{"formula": "CaAlSiH", "sg": "P3m1", "case": "(11-20) surface, 8.2 Å film", "xc": "DFT-HSE06", "surface energy per unit area [J/m^2]": 0.97}
{"formula": "Ba3RuCu2O9", "sg": "P-3m1", "case": "neutral Ba vacancy (site 1 of 2), 30-atom cell, from the pure elements", "xc": "DFT-HSE06", "remark": "doubtful: it includes the strain energy of another functional's geometry", "energy of formation [eV]": 9.59}